Computed values

- CoGaInScO6 (R3, #146): LDA (remark: doubtful) mean electron effective mass 2.54 m_e
- TaMnPd6 (P-6m2): HSE06 computed band gap 0.00 eV
- Cu2Fe3Ni3 (Cmmm, #65): r2SCAN computed band gap 0.00 eV
- Co2Pt2GeSi3 (Pm, #6): PBEsol+SOC density of states within about 0.2 eV of the Fermi level 0.246 states/eV per atom
- C14H24N2NiO15P4 (C2/c, #15), at 4 GPa: mBEEF net magnetic moment 0.03 μB/atom
- FeNi3S4 (I-42m, #121): MACE-MPA-0 (machine-learned potential) (remark: without LO-TO splitting) highest zone-center phonon frequency 309 cm-1
- Zn4Mn2Sc (I4/mmm, #139): r2SCAN+rVV10 (remark: not the ground state) net magnetic moment 1.00 μB/atom
- Ga5Cu3Ru (I-4m2, #119), at 20 GPa: CHGNet 0.3.0 (machine-learned potential) (remark: doubtful: it relaxed to a cell whose proportions differ from the given one's by over 8%) volume 14.1 Å³/atom
- Ni2PtFeCo2 (P4mm, #99): r2SCAN density of states within about 0.2 eV of the Fermi level 0.836 states/eV per atom, spin polarisation near the Fermi level -66.38 %, largest spin moment on one atom 3.031 μB
- CrCaF6 (Fm-3m, #225), with the lattice vectors of CaTiF6: SCAN density of states within about 0.2 eV of the Fermi level 0.941 states/eV per atom, spin polarisation near the Fermi level 100 %, largest spin moment on one atom 2.007 μB
- MgMo5Te8 (F-43m): PBEsol (remark: without LO-TO splitting) highest zone-center phonon frequency 325 cm-1
- PtCo2Ni2Al5 (R3m): HSE06 computed band gap 0.00 eV
- ZrFeMnGe2 (I-4m2, #119), at 6 GPa: PBEsol+DMFT largest lasting moment of a d shell in the paramagnet 2.470 μB, largest instantaneous moment of a d shell 2.876 μB
- PtHfSr2O6 (C2/m, #12): HSE06 volume 12.8 Å³/atom
- In5Au3Ni3Pd (P3m1, #156): PBEsol formation energy -0.11 eV/atom
- NiF3 (R-3): HSE06 net magnetic moment 0.25 μB/atom